Simulation summary

| Formula | Symmetry | Method | Remark | Energy of mixing from LiAg and LaAg in the Pm-3m structure [meV/atom] |
|---|---|---|---|---|
| Li3LaAg4 | Im-3m | PBEsol | doubtful: the cell and its end members may not have kept one structure | 158.9 |